{"compound": "SnTi3O8", "space_group": "P2", "method": "the RPA on the rivals' mixture (on r2SCAN's orbitals)", "ΔE_RPA relative to the competing phase mixture [meV atom⁻¹]": 5}
{"compound": "Ba2TeBr2", "space_group": "P-3m1", "method": "the RPA on the rivals' mixture (on r2SCAN's orbitals)", "ΔE_RPA relative to the competing phase mixture [meV atom⁻¹]": 26}
{"compound": "Nb6Mg3O11", "space_group": "P-3m1", "method": "the RPA on the rivals' mixture (on r2SCAN's orbitals)", "ΔE_RPA relative to the competing phase mixture [meV atom⁻¹]": -19}
{"compound": "MoZrN", "space_group": "P4/nmm", "method": "the RPA on the rivals' mixture (on r2SCAN's orbitals)", "ΔE_RPA relative to the competing phase mixture [meV atom⁻¹]": 42}
{"compound": "Zr4Sc5N10", "space_group": "C2/m", "method": "the RPA on the rivals' mixture (on r2SCAN's orbitals)", "ΔE_RPA relative to the competing phase mixture [meV atom⁻¹]": 43}
{"compound": "SnZr3O8", "space_group": "P-43m", "method": "the RPA on the rivals' mixture (on r2SCAN's orbitals)", "ΔE_RPA relative to the competing phase mixture [meV atom⁻¹]": 36}